Computed values

Q: What does DFT (PBEsol) give for MgZnSi2O6 (space group C2/c)?
A: The average Mg-site bond length (8 nearest neighbors) is 2.480 Å.